Calculated properties

[r2SCAN] cubic Mg2NiCu (space group Fm-3m, No. 225) (remark: without LO-TO splitting): highest phonon wavenumber at q = 0 (without LO–TO splitting) = 309 cm^-1